Simulation summary

According to HSE, Al5As3N2 (space group R3m, No. 160) (pressurized to 3 GPa) has a calculated band gap Eg of 0.0 eV. According to HSE, As4Ga3In2Sb (space group Imm2, No. 44) has a calculated band gap Eg of 0.3 eV. According to r²SCAN, Ti2N2S (space group I4/mmm) has a calculated band gap Eg of 0.6 eV. According to PBEsol0, BaGa2S2Se2 (space group Cccm, No. 66) has a calculated band gap Eg of 3.9 eV. Measurements on CaSe (Fm-3m) find a band gap of 3.85 eV (NaCl type, single crystal, 2 K, indirect, X conduction band to Gamma valence band). According to rVV10, rock-salt CaSe (space group Fm-3m) has a calculated band gap Eg of 2.0 eV. According to HSE, manganese(II) metasilicate (space group R-3, No. 148) (biaxial ε∥ = +1.6%, (0001) plane) has a calculated band gap Eg of 5.1 eV. According to GGA-PBEsol, NbNi8V3 (space group Immm, No. 71) (remark: doubtful: it relaxed to a cell whose proportions differ from the given one's by over 8%) has a calculated band gap Eg of 0.0 eV. At the HSE level, BeLi2SiTe4 (space group I-4, No. 82) (pressurized to 6 GPa) shows a calculated band gap Eg of 1.9 eV. According to HSE, sodium dititanate (space group C2/m, No. 12) has a calculated band gap Eg of 4.9 eV. At the AM05 level, ZrAg3 (space group P63/mmc) shows a calculated band gap Eg of 0.0 eV. At the GGA-PBEsol level, HgS2Sn (space group R3m, No. 160) shows a calculated band gap Eg of 0.4 eV. At the LDA level, Ag3NaSe4Zr (space group P-43m, No. 215) (+2% (111) biaxial strain, out-of-plane dimension fixed) shows a calculated band gap Eg of 1.0 eV. In the lab, unstrained Hf3N4 (cubic (c-Hf3N4), I-43d) shows a band gap of 1.8 eV. At the GGA-PBEsol level, cubic trihafnium tetranitride (+1.5% [110] uniaxial strain) shows a calculated band gap Eg of 0.9 eV. According to HSE, VNb2CN2 (space group Amm2) has a calculated band gap Eg of 0.0 eV. At the HSE level, PtRu3 (space group Pm-3m, No. 221) (lattice fixed to that of PtCu3) shows a calculated band gap Eg of 0.0 eV. According to GW (G₀W₀@r²SCAN), Al4As4CdO4Zn3 (space group P1, No. 1) has a calculated band gap Eg of 1.5 eV. At the HSE level, CaP2Si (space group I-42d, No. 122) shows a calculated band gap Eg of 2.1 eV. According to HSEsol, Ge2Si2TiV (space group C2, No. 5) (lattice fixed to that of TiNbGe2Si2) has a calculated band gap Eg of 0.0 eV. At the HSE level, CaMg5P4 (space group P-3m1, No. 164) (biaxial ε∥ = +0.8%, (0001) plane) shows a calculated band gap Eg of 1.9 eV. According to HSEsol, C4CaY (space group Cmmm, No. 65) has a calculated band gap Eg of 0.0 eV. According to LDA, Al2NbO8Ta (space group Immm, No. 71) has a calculated band gap Eg of 1.6 eV. At the LDA level, ruthenium dinitride (space group Pnnm, No. 58) shows a calculated band gap Eg of 0.0 eV. According to HSE, LaPtSb (space group P63/mmc, No. 194) has a calculated band gap Eg of 0.0 eV. According to HSE, Ba2N4TiZr (space group P4mm, No. 99) has a calculated band gap Eg of 2.0 eV. At the HISS level, Al3Cu2Tb (space group P6/mmm, No. 191) shows a calculated band gap Eg of 0.0 eV. According to HSE, Zn3Mg (space group P63/mmc) has a calculated band gap Eg of 0.0 eV. According to MS1, AlFeMnMo (space group P4mm, No. 99) (biaxial ε∥ = +2.4%, (100) plane) has a calculated band gap Eg of 0.0 eV. According to GGA-PBEsol, GaAl3Sb4 (space group P3m1) has a calculated band gap Eg of 0.4 eV. At the HSE level, BiO3Sc (space group R-3, No. 148) shows a calculated band gap Eg of 3.4 eV. At the PBEsol0+SOC level, GeN4SnZn2 (space group I-4, No. 82) (+1% [001] uniaxial strain) shows a calculated band gap Eg of 2.6 eV. At the PBEsol+SOC level, Na2InScSeS3 (space group Pm) shows a calculated band gap Eg of 0.9 eV. According to HISS, PbS6Si2Sn (space group P312, No. 149) has a calculated band gap Eg of 1.3 eV.